Calculated properties

- formation of PtHCl₂I(CO)₂ from PtCl₂(CO)₂ and HI by gas-phase oxidative addition: CCSD(T)//ωB97X-D3(BJ) (remark: the same calculation in ωB97M-V missed its lab check on transition metals' reaction enthalpies) reaction enthalpy ΔH_r (298 K) 52.7 kJ/mol